{"formula": "amorphous ternary oxide containing indium and gallium in a mole ratio of 1 to 1", "case": "Ga atom (neighbours O at 1.85, 1.87 and 1.88 Å; H at 1.54 Å; nearest metal Ga at 3.00 Å; 1.54 Å from the defect) at an O vacancy holding one H (charge -1; as H on metal; the missing O was bonded to 2 In and 1 Ga; nearest metals In at 1.8 Å, In at 2.1 Å, Ga at 2.1 Å, In at 3.7 Å and Ga at 3.7 Å)", "xc": "HSE06 on r2SCAN geometries", "remark": "such values missed their lab check; a learned potential made the glass; metals trap two of the electrons, and in HSE06 such forms are almost never as stable as charge +1", "⁷¹Ga C_Q [MHz]": -24.4, "η_Q": 0.64}
{"formula": "amorphous mixed oxide of indium, gallium and zinc in the atomic proportions 3:1:2", "case": "Ga atom (bonded to 5 O; 3.14 Å from the defect) at an O vacancy (charge 0; the missing O was bonded to 2 In and 1 Ga; nearest metals In at 1.7 Å, In at 2.3 Å, Ga at 2.4 Å, Ga at 3.1 Å and Zn at 3.5 Å)", "xc": "r2SCAN", "remark": "such values missed their lab check; a learned potential made the glass; it may ionize in a larger cell", "⁷¹Ga C_Q [MHz]": -18.9, "η_Q": 0.78}
{"formula": "a-InGaZnO4 (low density, 5.24 g/cc)", "case": "Ga atom (bonded to 4 O at 1.82 to 1.96 Å), pristine, quenched model 3", "xc": "r2SCAN", "remark": "such values missed their lab check; a learned potential made the glass", "⁷¹Ga C_Q [MHz]": 23.0, "η_Q": 0.28}
{"formula": "amorphous Ga2O3", "case": "Ga atom (bonded to 4 O at 1.82 to 1.90 Å) (the lower in coupling of 2 such), defect-free, quenched sample 1", "xc": "r2SCAN", "remark": "such values missed their lab check; a learned potential made the glass", "⁷¹Ga C_Q [MHz]": 16.6, "η_Q": 0.60}
{"formula": "amorphous mixed oxide of indium, gallium and zinc in the atomic proportions 2:1:1", "case": "Ga atom (bonded to 4 O; 3.94 Å from the defect) at an O vacancy holding one H (charge -1; as H on metal; the missing O was bonded to 3 In and 1 Ga; nearest metals In at 1.8 Å, In at 2.4 Å, Ga at 2.6 Å, In at 3.5 Å and In at 3.6 Å)", "xc": "HSE06 on r2SCAN geometries", "remark": "such values missed their lab check; a learned potential made the glass; it may ionize in a larger cell; metals trap two of the electrons, and in HSE06 such forms are almost never as stable as charge +1; includes a lasting rearrangement of the glass", "⁷¹Ga C_Q [MHz]": -7.6}
{"formula": "amorphous mixed oxide of indium, gallium and zinc in the atomic proportions 1:1:2", "case": "Ga atom (bonded to 4 O; 2.84 Å from the defect) at an O vacancy holding one H (charge -1; as H on metal; the missing O was bonded to 2 In and 2 Zn; nearest metals In at 1.7 Å, Zn at 1.9 Å, Zn at 2.0 Å, Zn at 2.6 Å and Zn at 3.3 Å)", "xc": "r2SCAN", "remark": "such values missed their lab check; a learned potential made the glass; it may ionize in a larger cell; metals trap two of the electrons, and in HSE06 such forms are almost never as stable as charge +1; includes a lasting rearrangement of the glass", "⁷¹Ga C_Q [MHz]": -20.9, "η_Q": 0.54}
{"formula": "amorphous mixed oxide of indium, gallium and zinc in the atomic proportions 1:2:1", "case": "Ga atom (bonded to 4 O; 3.58 Å from the defect) at an O vacancy (charge +2; the missing O was bonded to 1 In, 2 Ga and 1 Zn; nearest metals Ga at 2.4 Å, Zn at 2.5 Å, In at 2.5 Å, Ga at 2.8 Å and Ga at 3.6 Å)", "xc": "r2SCAN", "remark": "such values missed their lab check; a learned potential made the glass; the sign means little, as η is near 1", "⁷¹Ga C_Q [MHz]": 19.1, "η_Q": 0.95}
{"formula": "amorphous In-Ga oxide (In:Ga = 1:2)", "case": "Ga atom (bonded to 4 O; 2.88 Å from the defect) at an O vacancy holding one H (charge -1; as H on metal; the missing O was bonded to 1 In and 3 Ga; nearest metals In at 2.0 Å, Ga at 2.1 Å, Ga at 2.2 Å, Ga at 2.4 Å and Ga at 3.2 Å)", "xc": "HSE06 on r2SCAN geometries", "remark": "such values missed their lab check; a learned potential made the glass; metals trap two of the electrons, and in HSE06 such forms are almost never as stable as charge +1", "⁷¹Ga C_Q [MHz]": 15.5}
{"formula": "amorphous mixed oxide of indium, gallium and zinc in the atomic proportions 1:3:2", "case": "Ga atom (bonded to 4 O; 3.04 Å from the defect) at an O vacancy (charge +2; the missing O was bonded to 1 In and 3 Ga; nearest metals Ga at 2.2 Å, In at 2.3 Å, Ga at 2.5 Å, Ga at 2.6 Å and Ga at 3.0 Å)", "xc": "HSE06 on r2SCAN geometries", "remark": "such values missed their lab check; a learned potential made the glass", "⁷¹Ga C_Q [MHz]": 12.9}
{"formula": "amorphous mixed oxide of indium, gallium and zinc in the atomic proportions 1:3:6", "case": "Ga atom (bonded to 4 O; 3.88 Å from the defect) at an O vacancy (charge +2; the missing O was bonded to 1 In and 3 Zn; nearest metals Zn at 2.2 Å, In at 2.4 Å, Zn at 2.8 Å, Ga at 3.0 Å and Zn at 3.0 Å)", "xc": "LAK on r2SCAN geometries", "remark": "such values missed their lab check; a learned potential made the glass", "⁷¹Ga C_Q [MHz]": -9.5}
{"formula": "amorphous ternary oxide containing gallium and zinc in a mole ratio of 2 to 1", "case": "Ga atom (bonded to 4 O; 3.70 Å from the defect) at an O vacancy holding one H (charge -1; as H on metal; the missing O was bonded to 2 Ga and 1 Zn; nearest metals Ga at 1.3 Å, Ga at 2.0 Å, Zn at 2.1 Å, Ga at 3.1 Å and Ga at 3.3 Å)", "xc": "HSE06 on r2SCAN geometries", "remark": "such values missed their lab check; a learned potential made the glass; metals trap two of the electrons, and in HSE06 such forms are almost never as stable as charge +1; the sign means little, as η is near 1", "⁷¹Ga C_Q [MHz]": 22.6}
{"formula": "amorphous ternary oxide containing indium and gallium in a mole ratio of 1 to 5", "case": "Ga atom (bonded to 5 O; 3.70 Å from the defect) at an O vacancy holding two H (charge +2; as one H on metal and a hydroxyl; the missing O was bonded to 3 Ga; nearest metals Ga at 2.0 Å, Ga at 2.2 Å, Ga at 2.6 Å, Ga at 3.2 Å and Ga at 3.4 Å)", "xc": "HSE06 on r2SCAN geometries", "remark": "such values missed their lab check; a learned potential made the glass", "⁷¹Ga C_Q [MHz]": 20.9}